Calculated properties

| crystal | system | functional | remark | C_Q (e²qQ/h) of ²H [MHz] | quadrupolar asymmetry |
|---|---|---|---|---|---|
| non-crystalline Ga-Zn oxide of metal composition Ga:Zn = 1:1 | H atom (of a hydroxyl; nearest O at 1.046 and 1.48 Å; its O has Ga at 1.86 Å (which has 4 O), Zn at 2.16 Å (4 O), Zn at 2.20 Å (4 O)) at interstitial H (charge -1; as a hydroxyl; nearest metals Ga at 2.3 Å, Zn at 2.4 Å, Zn at 2.6 Å, Zn at 2.7 Å and Zn at 2.9 Å) | HSE06 on r2SCAN geometries | such values missed their lab check, which had only other elements; a learned potential made the glass; metals trap two of the electrons | 0.107 | 0.14 |
| amorphous InGaZnO_x (In/Ga/Zn molar ratio 2/1/2) | H atom (neighbours Ga at 1.63 Å (which has 3 O), Zn at 1.78 Å (3 O), In at 2.37 Å (4 O); nearest O at 2.69 and 2.90 Å) at an O vacancy holding two H (charge 0; as two H on metals; the missing O was bonded to 1 In, 1 Ga and 1 Zn; nearest metals Ga at 1.7 Å, Zn at 2.1 Å, In at 2.2 Å, Zn at 3.4 Å and Ga at 3.5 Å) | LAK on r2SCAN geometries | such values missed their lab check, which had only other elements; a learned potential made the glass | 0.063 | 0.51 |
| amorphous InGaZnO_x (In/Ga/Zn molar ratio 1/3/2) | H atom (neighbours Ga at 1.77 Å (which has 4 O), In at 1.91 Å (4 O); nearest O at 2.54 and 2.71 Å) at interstitial H (charge -1; as H on metal; nearest metals Ga at 1.8 Å, In at 1.9 Å, Ga at 3.1 Å, Ga at 3.3 Å and Ga at 3.3 Å) | HSE06 on r2SCAN geometries | such values missed their lab check, which had only other elements; a learned potential made the glass; usually not the lowest form at this charge; includes a lasting rearrangement of the glass | 0.075 | 0.06 |
| amorphous In-Ga-Zn oxide (In:Ga:Zn = 2:3:1) | H atom (neighbours In at 1.77 Å (which has 3 O), Ga at 1.85 Å (4 O); nearest O at 2.44 and 2.46 Å; H at 2.19 Å) at an O vacancy holding two H (charge 0; as two H on metals; the missing O was bonded to 1 In and 2 Ga; nearest metals In at 1.9 Å, Ga at 2.0 Å, Ga at 2.5 Å, Ga at 3.2 Å and Ga at 3.6 Å) | r2SCAN | such values missed their lab check, which had only other elements; a learned potential made the glass; includes a lasting rearrangement of the glass | 0.072 | 0.13 |
| amorphous InGaZnO4 | H atom (neighbours In at 1.80 Å (which has 4 O), In at 2.17 Å (5 O); nearest O at 2.48 and 2.69 Å) at interstitial H (charge -1; as H on metal; nearest metals In at 1.8 Å, In at 2.2 Å, Zn at 2.4 Å, Ga at 3.1 Å and Ga at 3.3 Å) | LAK on r2SCAN geometries | such values missed their lab check, which had only other elements; a learned potential made the glass; usually not the lowest form at this charge; includes a lasting rearrangement of the glass | 0.059 | 0.09 |
| amorphous In-Ga-Zn oxide (In:Ga:Zn = 2:1:3) | H atom (neighbours Zn at 1.62 Å (which has 3 O), In at 1.89 Å (5 O); nearest O at 2.24 and 2.34 Å) at interstitial H (charge -1; as H on metal; nearest metals Zn at 1.6 Å, In at 1.9 Å, Zn at 2.4 Å, Zn at 2.5 Å and Ga at 2.9 Å) | r2SCAN | such values missed their lab check, which had only other elements; a learned potential made the glass; usually not the lowest form at this charge | 0.050 | 0.70 |